compound & system & theory & remark & result \\
\hline
amorphous Si3N4 with 4.3 NH2 and 4.3 NH per nm² & reaction [C5HF6O2]* + Mo(CO)6 → [C5HF6O2]Mo(CO)5* + CO at a full inhibitor layer of hexafluoroacetylacetone (enol) (bound by Hhfac + NH2* → C5HO2F6* + NH3; 1.7 per nm²), 1.16 nm² cell & ωB97M-V//r²SCAN+rVV10 & not checked against measurements; its edge-sharing tetrahedra may be unusually reactive; one patch of a glass that a learned potential made; the slab has a lower form & transition-state level, with the zero of energy at the separated reactants 1.14 eV; activation energy from the adsorbed state 1.63 eV; ΔE$_{rxn}$ (separated reactants → adsorbed products) 0.69 eV; net reaction energy with reactants and products at infinite separation 0.85 eV \\
amorphous SiO$_{2}$ with 4.1 OH/nm² & reaction O-[C5H13O2Si]* + MoCl5 → O-MoCl4* + [C5H13O2Si]Cl at a full inhibitor layer of trimethoxy(propyl)silane (bound by Si(nPr)(OMe)3 + H* → SiC5H13O2* + CH4O; 2.8 per nm²), 1.45 nm² cell & optB88-vdW//r²SCAN+rVV10 & not checked against measurements; an unconfirmed saddle; one patch of a glass that a learned potential made; the slab has a lower form & transition-state level, with the zero of energy at the separated reactants 1.65 eV; activation energy from the adsorbed state 2.32 eV \\
clean Cu(111) surface & reaction Ru(tmm)(CO)3 → Ru(tmm)(CO)2* + CO* (Ru(tmm)(CO)3 = tricarbonyl(trimethylenemethane)ruthenium) at a full inhibitor layer of diethyl sulfide (bound by Et2S → C4H9S* + ½ H2; 2.7 per nm²), 1.48 nm² cell & optB88-vdW//r²SCAN+rVV10 & not checked against measurements; the inhibitors move aside, over an unknown barrier; the top may be a constrained point on the way into the layer & transition-state level, with the zero of energy at the separated reactants 1.15 eV; activation energy from the adsorbed state 1.65 eV; change in transition-state energy on inhibition, inhibited minus uninhibited, most favourable site on each surface 1.19 eV \\
clean Mo(110) surface & reaction Mo(NtBu)2(NMe2)2 → Mo(NtBu)(NMe2)2* + NtBu* (Mo(NtBu)2(NMe2)2 = bis(tert-butylimido)bis(dimethylamido)molybdenum) at a full inhibitor layer of acetic acid (bound by AcOH → C2H3O* + O* + ½ H2; 3.9 per nm²), 1.54 nm² cell & r²SCAN+rVV10 & not checked against measurements; an unconfirmed saddle; the inhibitors move aside, over an unknown barrier & transition-state level, with the zero of energy at the separated reactants 0.49 eV; activation energy from the adsorbed state 1.51 eV; change in transition-state energy on inhibition, inhibited minus uninhibited, most favourable site on each surface 5.32 eV \\
clean W(110) surface & reaction Mo(C6H6)2 → C12H11Mo* + H* (by C-H scission) at a full inhibitor layer of butanethiol (bound by BuSH → C4H9* + S* + ½ H2; 2.7 per nm²), 1.48 nm² cell & r²SCAN+rVV10 & not checked against measurements; a structure isn't fully relaxed; from a constrained structure, not a true saddle; the inhibitors move aside, over an unknown barrier; the top may be a constrained point on the way into the layer; the true top may be higher & transition-state level, with the zero of energy at the separated reactants 1.46 eV; change in transition-state energy on inhibition, inhibited minus uninhibited, most favourable site on each surface 5.31 eV \\
a-Si$_{2}$N$_{2}$O with mixed termination (1.7 NH$_{2}$ + 3.4 OH + 3.4 NH per nm²) & reaction O-H* + RuO4 → O-RuO3(OH)*, 1.18 nm² cell & rev-vdW-DF2//r²SCAN+rVV10 & r2SCAN+rVV10 missed its lab check on barriers; its edge-sharing tetrahedra may be unusually reactive; one patch of a glass that a learned potential made; the slab has a lower form & transition-state level, with the zero of energy at the separated reactants 0.60 eV \\
bare Ru(0001) & reaction HfCpCl3 → Hf(C5H5)Cl2* + Cl* (HfCpCl3 = trichloro(cyclopentadienyl)hafnium) at a full inhibitor layer of acetic acid (bound by AcOH → C2H3O2* + ½ H2; 7.6 per nm²), 1.57 nm² cell & rev-vdW-DF2//r²SCAN+rVV10 & not checked against measurements; from a constrained structure, not a true saddle; the inhibitors move aside, over an unknown barrier & transition-state level, with the zero of energy at the separated reactants 5.15 eV; activation energy from the adsorbed state 5.53 eV; change in transition-state energy on inhibition, inhibited minus uninhibited, most favourable site on each surface 7.54 eV \\
amorphous Al$_{2}$O$_{3}$ with 7.2 OH/nm² & reaction O-H* + Mo(PhEt)2 → O-Mo(PhEt)(PhEt·H)* (Mo(PhEt)2 = bis(ethylbenzene)molybdenum) at a full inhibitor layer of acetylacetone (enol) (bound by Hacac + OH* → C5H7O2* + H2O; 3.6 per nm²), 1.11 nm² cell & optB88-vdW//r²SCAN+rVV10 & not checked against measurements; a higher saddle may lie on the way; one patch of a glass that a learned potential made; the slab has a lower form & transition-state level, with the zero of energy at the separated reactants 3.60 eV; change in transition-state energy on inhibition, inhibited minus uninhibited, most favourable site on each surface 3.57 eV \\
clean C54-TiSi$_{2}$(001) & reaction Mo(NtBu)2(NMe2)2 → Mo(NtBu)(NMe2)2* + NtBu* (Mo(NtBu)2(NMe2)2 = bis(tert-butylimido)bis(dimethylamido)molybdenum), 1.57 nm² cell & RPBE//r²SCAN+rVV10 & r2SCAN+rVV10 missed its lab check on barriers; a lower path may exist; other bonds change too; the slab has a lower form & transition-state level, with the zero of energy at the separated reactants 0.23 eV \\
amorphous HfO2 with 6.7 OH per nm² & reaction [C4H9S]* + Ru(tmm)(CO)3 → [C4H9S]Ru(tmm)(CO)2* + CO (Ru(tmm)(CO)3 = tricarbonyl(trimethylenemethane)ruthenium) at a full inhibitor layer of butanethiol (bound by BuSH + OH* → C4H9S* + H2O; 3.3 per nm²), 1.19 nm² cell & HSE06-D3(BJ)//r²SCAN+rVV10 & not checked against measurements; an unconfirmed saddle; one patch of a glass that a learned potential made & transition-state level, with the zero of energy at the separated reactants 1.04 eV; activation energy from the adsorbed state 1.74 eV \\
amorphous Ta$_{2}$O$_{5}$ with 4.7 OH/nm² & reaction [C5H7O2]* + HfCl4 → Cl* + [C5H7O2]HfCl3* at a full inhibitor layer of acetylacetone (enol) (bound by Hacac + OH* → C5H7O2* + H2O; 3.1 per nm²), less one molecule per cell,, 1.27 nm² cell & optB88-vdW//r²SCAN+rVV10 & not checked against measurements; a higher saddle may lie on the way; from a constrained structure, not a true saddle; one patch of a glass that a learned potential made; the slab has a lower form & transition-state level, with the zero of energy at the separated reactants -0.88 eV; activation energy from the adsorbed state 1.63 eV \\
clean TiN (100) facet & reaction [C2H3O2]* + MoCp2H2 → H* + [C2H3O2]MoH(C5H5)2* (MoCp2H2 = bis(cyclopentadienyl)dihydridomolybdenum) at a full inhibitor layer of acetic acid (bound by AcOH → C2H3O2* + ½ H2; 5.6 per nm²), 1.78 nm² cell & rev-vdW-DF2//r²SCAN+rVV10 & not checked against measurements; a higher saddle may lie on the way; an unconfirmed saddle & transition-state level, with the zero of energy at the separated reactants 2.94 eV; activation energy from the adsorbed state 3.36 eV \\
H/Si(100)-(2×1) at one H per dimer atom & reaction Si-H* + MoO2Cl2 → Si-MoO2Cl* + HCl at a full inhibitor layer of butylphosphonic acid (bound by BuPO3H2 + H* → PC4H10O3* + H2; 5.1 per nm²), 1.18 nm² cell & HSE06-D3(BJ)//r²SCAN+rVV10 & not checked against measurements; from a constrained structure, not a true saddle; other bonds change too & transition-state level, with the zero of energy at the separated reactants 3.90 eV; activation energy from the adsorbed state 4.29 eV; change in transition-state energy on inhibition, inhibited minus uninhibited, most favourable site on each surface 3.47 eV \\
SiO$_{2}$ glass with six Si atoms per OH group (represented by Si$_{36}$O$_{75}$H$_{6}$) & reaction Si-OH + HCl → Si-Cl + H2O of one molecule with one Si-OH bond, at one 1.61 Å bond picked for a low transition state, with the attacked Si bonded to 4 O, and the leaving O to 1 H and 1 Si at an angle of 125° to the bond & rev-vdW-DF2 on r²SCAN+rVV10 geometries & barely checked against measurements; the glass is a bond-switching model; probably about 0.2 eV too low, to judge by coupled cluster on molecules; the highest of 2 saddles & relative TS energy ΔE$_{TS}$ (w.r.t. the gas-phase reactant and guest-free glass) 0.62 eV; barrier to reaction from the molecule's energetically most favourable state beside the bond 0.87 eV \\